formula & space group & theory & result \\
\hline
BaBeBr4 & Pnna & r2SCAN+rVV10 & mean Bader basin volume (Ba) 27.2 Å³; mean Bader basin volume (Be) 2.1 Å³; mean Bader basin volume (Br) 38.0 Å³ \\
Li3AsSe4 & Pmn21, #31 & DFT (r2SCAN) & mean Bader basin volume (Li) 3.9 Å³; mean Bader basin volume (As) 17.9 Å³; mean Bader basin volume (Se) 40.8 Å³ \\